Simulation summary

r2SCAN gives KNa3Np2S6 in C2/m a formation enthalpy of -1.69 eV per atom.
r2SCAN+rVV10 gives monoclinic CsZnPS4 in P21/m a formation enthalpy of -0.83 eV per atom.